ZnCd3SSe2Te in Cm / HSE06 / volume per atom: 28 Å3/atom